DFT results

[r²SCAN] AuF4Li (space group C2/c, monoclinic): shortest Au–F distance = 1.93 Å, shortest Li–F distance = 1.95 Å
[r²SCAN] α-Cl3NY2: shortest Y–N distance = 2.23 Å, shortest Y–Cl distance = 2.76 Å
[r2SCAN+U] CuMgMn4O8 (space group P1, triclinic): shortest Mn–O distance = 1.89 Å, shortest Cu–O distance = 1.92 Å, shortest Mg–O distance = 1.95 Å
[r2SCAN+U] FeLaO6SnSr (space group Pc, monoclinic): shortest Fe–O distance = 2.01 Å, shortest Sn–O distance = 2.06 Å, shortest La–O distance = 2.42 Å, shortest Sr–O distance = 2.49 Å
[r2SCAN+rVV10] C13H14N6O2 (space group P-1, triclinic): shortest H–N distance = 1.03 Å, shortest C–H distance = 1.08 Å, shortest C–O distance = 1.22 Å, shortest N–N bond length = 1.29 Å, shortest C–N distance = 1.32 Å, shortest C–C bond length = 1.37 Å
[r2SCAN+rVV10] C30H44N2O4 (space group P-1, triclinic): shortest C–H distance = 1.08 Å, shortest C–N distance = 1.27 Å, shortest C–O distance = 1.35 Å, shortest C–C bond length = 1.38 Å
[r²SCAN] Pr2MoO6 (space group I41/acd): shortest Mo–O distance = 1.78 Å, shortest Pr–O distance = 2.35 Å
[r²SCAN] La4ZnGa2 (space group R-3m): shortest La–Ga distance = 3.17 Å, shortest La–Zn distance = 3.25 Å
[r²SCAN] MnRh3Zn3 (space group R-3m, rhombohedral): shortest Rh–Zn distance = 2.55 Å, shortest Mn–Rh distance = 2.57 Å
[r²SCAN] F8Rb3Re (space group P63mc, hexagonal): shortest Re–F distance = 1.94 Å, shortest Rb–F distance = 2.79 Å
[r²SCAN] F6NRb (space group R-3, rhombohedral): shortest N–F distance = 1.56 Å, shortest Rb–F distance = 2.98 Å
[r²SCAN] Sr2CaCu (space group Cmcm): shortest Ca–Cu distance = 2.96 Å, shortest Sr–Cu distance = 3.24 Å